First-principles data

Formula & Space group & Functional & Atomic volume [A^3/atom] \\
\hline
MgMn$_5$P$_3$ & Cmcm, orthorhombic & r2SCAN & 15 \\